Within r2SCAN+D3(BJ), Ti2ZrS4Se2 (P3m1) is found to have a volume of 21.2 A^3/atom. ordered KCl0.5Br0.5 (P4/mmm) was studied in r2SCAN meta-GGA, where its volume equals 33.7 A^3/atom.